Computed values

When cubic Sn₆SiO₈ (space group F-43m) (applied [110]–[001] shear of +2.25%) is calculated with HSE06, the calculated bandgap is 2.36 eV.